Calculated properties

| crystal | space group | method | result | observed |
|---|---|---|---|---|
| NaOH·H2O | Cc | PBE0 | enthalpy of formation -1.24 eV/atom | NaOH(H2O) (Pbca): formation enthalpy = -735 kJ/mol, or -1.27 eV/atom (298 K) |
| Na3BiO4 | P2/c | r²SCAN+rVV10 | enthalpy of formation -1.57 eV/atom | formation enthalpy = -288 kcal/mol (298 K) |
| Mg2ZnAs2 | P42/nmc | HSE06 | calculated minimum vertical gap between the valence and conduction bands 0.99 eV; mass per unit volume 3.91 g/cm³ | - |
| ReOs | Pmma | r²SCAN | TDDFT absorption depth at 30.4 nm 28.3 nm; TDDFT absorption depth at 58.4 nm 3.7 nm; TD-DFT reflectivity R at λ = 30.4 nm 0.79 %; TD-DFT reflectivity R at λ = 58.4 nm 48.8 % | - |
| Li12BaSn | Fm-3c | r²SCAN, from the optical spectrum | Drude plasma frequency 2.80 eV | - |
| Pd4ZnAl3 | Im-3m | r²SCAN | incompressibility 169 GPa; shear modulus G 52 GPa; Young's modulus E 141 GPa | - |
| ThPt2Si2 | I4/mmm | r²SCAN | enthalpy of formation -1.08 eV/atom | - |
| Mg2In | P-62m | r²SCAN | Drude plasma frequency calculated with r2SCAN 6.18 eV; electrical resistivity due to phonon scattering at 77 K, calculated with Ziman's formula and the r2SCAN functional 2.60 μΩ-cm; temperature coefficient of resistivity (TCR) due to electron-phonon scattering at 300 K, calculated with r2SCAN 0.35 % per K; τ_Drude (300 K, r2SCAN) 9.7 fs; ratio of the largest to the smallest principal resistivity calculated with r2SCAN 1.63; r2SCAN electron-phonon resistivity at 300 K in the lowest-resistivity direction 9.80 μΩ-cm | - |